DFT results

With DFT-r2SCAN, we obtain for Sr2Ni7 (R-3m) a free-carrier plasma frequency of 2.76 eV, an rms band velocity at the Fermi level of 2.44 ×10⁵ m/s, a λ × ρ<sub>0</sub> of 18.5 ×10⁻¹⁶ Ω m², a min. plasma freq. of 2.12 eV, a maximum plasma energy ħω_p of 3.03 eV and a ρλ product along the best axis of 16.3 ×10⁻¹⁶ Ω m².
Calculations on Li6USe6 (R-3m) with r2SCAN+rVV10 shifted to the HSE06 gap yield a computed onset–gap separation (E<sub>onset</sub> − E<sub>gap</sub>) of 0.33 eV, a threshold energy for direct absorption of 10 per micrometer of 2.53 eV, an α<sub>direct</sub> at λ = 589 nm of 3.3 per μm and a η<sub>max</sub> of an ideal 0.5 μm thick solar cell (direct transitions only) of 18.7 %.
Calculations on Ta3V8Al (P3m1) with DFT-r2SCAN yield an average atomic basin volume of tantalum from Bader analysis of 18.2 Å^3, an average atomic basin volume of vanadium from Bader analysis of 13.4 Å^3 and an average atomic basin volume of aluminum from Bader analysis of 14.7 Å^3.
With DFT-r2SCAN, we obtain for intermetallic MnAg<sub>2</sub>Au<sub>8</sub> (C2/m, no. 12) a B<sub>0</sub> of 139 GPa.
With DFT-r2SCAN, we obtain for MoNiRhPt (I-4m2) a first-neighbor distance r(Mo–Pt) of 2.68 Å, a first-neighbor distance r(Mo–Rh) of 2.68 Å and a first-neighbor distance r(Ni–Rh) of 2.68 Å.
Calculations on the lanthanum plutonium fluoride LaPu<sub>2</sub>F<sub>11</sub> (Ibam, no. 72) with r2SCAN+U yield an absolute value of the spin moment μ<sub>S</sub> at the Pu site (SOC included) of 3.37 Bohr magnetons.
With r2SCAN+rVV10 shifted to the HSE06 gap, we obtain for C<sub>10</sub>H<sub>9</sub>F<sub>3</sub>N<sub>2</sub>O (P2<sub>1</sub>, no. 4) a refractive index at 589 nm in a direction 35° from the a axis of 1.59, a real part of the refractive index for E ∥ b at 589 nm of 1.70 and a refractive index (589 nm, 15° from c) of 2.10.
With r2SCAN+rVV10 shifted to the HSE06 gap, we obtain for C<sub>10</sub>H<sub>12</sub>O<sub>4</sub> (P-1, no. 2) a n<sub>∞</sub> of 1.95, a high-frequency dielectric constant of 3.82, a refractive index at 589 nm of 2.31, a Δn (long-wavelength limit) of 1.036, a birefringence Δn at 589 nm of 1.762 and a threshold energy for direct absorption of 1 per micrometer of 2.50 eV.